{"formula": "Ti3Ta3Al2C4", "sg": "P-3m1, no. 164", "xc": "rev-vdW-DF2", "calculated electronic band gap [eV]": 0.00}
{"formula": "Cd2Sn2S2TeSe", "sg": "Pmm2", "case": "on the lattice of Pb2Sn2S2TeSe", "xc": "DFT-PBE", "calculated electronic band gap [eV]": 0.00}
{"formula": "Pb2ZrTiO6", "sg": "P4mm", "xc": "DFT (LDA)", "calculated electronic band gap [eV]": 1.57}
{"formula": "Ag2CuSn", "sg": "P2_1/m, no. 11", "case": "ε_biax = -1.2% in the (001) plane", "xc": "DFT (LDA)", "calculated electronic band gap [eV]": 0.00}
{"formula": "Pd3Ni5Si8", "sg": "Cm, no. 8", "case": "under uniaxial strain of +3% in the [001] direction", "xc": "DFT-PBEsol", "calculated electronic band gap [eV]": 0.00}
{"formula": "NbWMo2S8", "sg": "Cm", "case": "at 1.5 GPa", "xc": "GFN1-xTB (tight binding)", "calculated electronic band gap [eV]": 0.00}
{"formula": "Mg2SbCl", "sg": "P3m1, no. 156", "xc": "DFT-PBEsol", "calculated electronic band gap [eV]": 0.85}
{"formula": "HgZnTe2", "sg": "P-4m2, no. 115", "case": "(110) plane strained biaxially by +3%, remaining dimensions unchanged", "xc": "DFT-PBEsol", "calculated electronic band gap [eV]": 0.00}
{"formula": "cubic SrHfO3", "sg": "Pm-3m", "case": "+0.8% uniaxial strain along [110]", "lab value": "unstrained SrHfO3 (cubic perovskite, Pm-3m): band gap = 6.1 eV", "xc": "optB88-vdW", "calculated electronic band gap [eV]": 3.85}
{"formula": "potassium zinc fluoride fluoroperovskite", "xc": "DFT-PBE", "calculated electronic band gap [eV]": 3.64}
{"formula": "Al2Ga2SbAs3", "sg": "Pm, no. 6", "xc": "PBEsol+D3(BJ)", "calculated electronic band gap [eV]": 0.57}
{"formula": "ZrSi2C3", "sg": "P6_3mc, no. 186", "xc": "DFT-PBEsol", "calculated electronic band gap [eV]": 0.58}
{"formula": "Mg3ZnS4", "sg": "Pm-3m, no. 221", "xc": "HSE06@PBE", "calculated electronic band gap [eV]": 1.09}
{"formula": "cubic cesium germanium bromide", "xc": "HSE06@PBE", "calculated electronic band gap [eV]": 1.00}
{"formula": "wurtzite SiGe", "sg": "P6_3mc, no. 186", "case": "-2.25% uniaxial deformation along [1-100], cell otherwise fixed", "lab value": "Si0.5Ge0.5 (alloy, amorphous): optical gap = 1.45 eV (film, hydrogenated a-Si,Ge:H, about 50 at.% Ge, glow discharge, Tauc plot)", "xc": "hybrid DFT (HSE06)", "calculated electronic band gap [eV]": 0.70}
{"formula": "In2Ga3P2As3", "sg": "Imm2", "case": "at 4 GPa", "xc": "DFT-PBEsol", "calculated electronic band gap [eV]": 0.57}